Formula  Space group  System  Method  Conduction band minimum below the vacuum level [eV]
(11-20)-oriented CuGaSSe surface  No. 156  t_film = 7.9 Å  PBE  4.54